monoclinic BiY5Se5 (space group C2/m)
functional: HSE06 hybrid DFT
computed E_g (with SOC): 0.00 eV

trigonal CuTlIO6 (space group P312)
functional: r2SCAN meta-GGA
computed E_g (with SOC): 0.00 eV

monoclinic Al4W (space group Cm)
functional: r2SCAN meta-GGA
computed E_g (with SOC): 0.00 eV

tetragonal BiInSc6 (space group P4/mmm)
functional: r2SCAN meta-GGA
computed E_g (with SOC): 0.00 eV

hexagonal MoW7Se16 (space group P-6m2)
functional: HSE06 hybrid DFT
computed E_g (with SOC): 1.39 eV

tetragonal Rh2HfSc (space group P4/mmm)
functional: r2SCAN meta-GGA
computed E_g (with SOC): 0.00 eV

Hf2V2Ru (space group I4/mmm)
functional: r2SCAN meta-GGA
computed E_g (with SOC): 0.00 eV

monoclinic Au3Ge2Bi2 (space group C2/m)
functional: r2SCAN+rVV10
computed E_g (with SOC): 0.00 eV

monoclinic PtSrP2 (space group P2/m)
functional: HSE06 hybrid DFT
computed E_g (with SOC): 0.00 eV

monoclinic W2Zr2C3 (space group C2/m)
functional: r2SCAN meta-GGA
computed E_g (with SOC): 0.00 eV

Ta2Se3 (space group P21/m)
functional: HSE06 hybrid DFT
computed E_g (with SOC): 0.00 eV

hexagonal SnMgLa (space group P63/mmc)
functional: r2SCAN meta-GGA
computed E_g (with SOC): 0.00 eV

orthorhombic ReHg2F6 (space group Cmmm)
functional: r2SCAN+rVV10
computed E_g (with SOC): 0.00 eV

rhombohedral Ir3Sr (space group R-3m)
functional: r2SCAN meta-GGA
computed E_g (with SOC): 0.00 eV

hexagonal RuHf6Si2 (space group P-62m)
functional: r2SCAN meta-GGA
computed E_g (with SOC): 0.00 eV

BiPt2Te3 (space group P-3m1)
functional: HSE06 hybrid DFT
computed E_g (with SOC): 0.00 eV